DFT results

As4CdIn4S in R3m; DFT-PBE; density: 5.170 g/cm³; mean distance to the nearest neighbour: 2.634 Å; lattice constant a: 4.350 Å; lattice constant c: 53.13 Å; mean distance from the In site to its 4 nearest neighbours: 2.662 Å
gallium aluminum antimonide Ga3Al2Sb5 in I-4m2; DFT-PBE; density: 4.804 g/cm³; mean distance to the nearest neighbour: 2.694 Å; lattice constant a: 4.416 Å; lattice constant c: 30.91 Å; mean distance from the Sb site to its 4 nearest neighbours: 2.695 Å
Li2MgPb intermetallic in P63/mmc; DFT-PBEsol; density: 4.617 g/cm³; mean distance to the nearest neighbour: 2.833 Å; lattice constant a: 4.861 Å; lattice constant c: 8.625 Å; mean distance from the Li site to its 11 nearest neighbours: 3.104 Å
barium calcium zirconium oxide BaCaZr2O6 in Cmmm; DFT-PBEsol; density: 5.401 g/cm³; mean distance to the nearest neighbour: 2.197 Å; lattice constant a: 8.132 Å; lattice constant b: 8.259 Å; lattice constant c: 4.174 Å; shortest distance from Zr to another atom: 2.068 Å
WMoCo2Al4 intermetallic in Pmm2; DFT-PBE (remark: not the ground state); density: 7.531 g/cm³; mean distance to the nearest neighbour: 2.588 Å; lattice constant a: 3.504 Å; lattice constant b: 3.862 Å; lattice constant c: 8.237 Å; mean distance from the W site to its 12 nearest neighbours: 2.766 Å
lanthanum bismuth aluminum oxide LaBiAl2O6 in I-42m; DFT-PBEsol; density: 7.700 g/cm³; mean distance to the nearest neighbour: 2.016 Å; lattice constant a: 5.312 Å; lattice constant c: 7.611 Å; mean distance from the Bi site to its 8 nearest neighbours: 2.554 Å
rutile hafnium oxide; DFT-r2SCAN; density: 9.273 g/cm³; mean distance to the nearest neighbour: 2.087 Å; lattice constant a: 4.838 Å; lattice constant c: 3.220 Å; mean distance from the Hf site to its 6 nearest neighbours: 2.090 Å [experiment: HfO2 (tetragonal, P42/nmc): density = 10 g/cm³ (high-temperature form)]
zirconium vanadium silicide ZrVSi2 in Pmmm; DFT-PBE; density: 5.282 g/cm³; mean distance to the nearest neighbour: 2.653 Å; lattice constant a: 3.632 Å; lattice constant b: 3.868 Å; lattice constant c: 4.439 Å; mean distance from the V site to its 12 nearest neighbours: 2.821 Å
zirconium hafnium molybdenum nitride ZrHfMo4N6 in P-3m1; DFT-PBEsol; density: 9.823 g/cm³; mean distance to the nearest neighbour: 2.181 Å; lattice constant a: 2.892 Å; lattice constant c: 17.22 Å; mean distance from the Hf site to its 6 nearest neighbours: 2.254 Å
fcc platinum; DFT-PBEsol; density: 21.58 g/cm³; mean distance to the nearest neighbour: 2.769 Å; lattice constant a: 3.916 Å; mean distance from the Pt site to its 12 nearest neighbours: 2.769 Å [experiment: density = 21.46 g/cm³ (cubic close-packed), a = 3.923 Å (cubic, 300 K)]
C3GeHf3Sn in P3m1, at p = 6 GPa; DFT-PBEsol; density: 9.435 g/cm³; mean distance to the nearest neighbour: 2.225 Å; mean distance from the Hf site to its first shell of neighbours: 2.195 Å
LuAlTa2Se8 in Cm; DFT-PBE; density: 6.172 g/cm³; mean distance to the nearest neighbour: 2.462 Å; lattice constant a: 19.33 Å; lattice constant b: 4.961 Å; lattice constant c: 6.745 Å; β of the conventional cell: 96.01 °